At the PBEsol level, BeCd3Se6Zn2 (P3m1) shows an orientationally averaged effective hole mass (harmonic average) of 0.251 m0.
At the MS-B86bl level, ordered Hf0.25Zr0.25Ti1.5Ge (Amm2) shows a DOS within ~0.4 eV of E_F of 0.948 states/eV per atom.
According to r2SCAN+D3(BJ), C4H6I2N2Zn (Cmcm) (at 8 GPa) has a longest I bond length in the first coordination shell of 2.463 Å and a ΔV/V_0 of -27.80 %.
According to BEEF-vdW, CuF6GeRb (P312) has a conduction-band effective mass of 0.69 m0.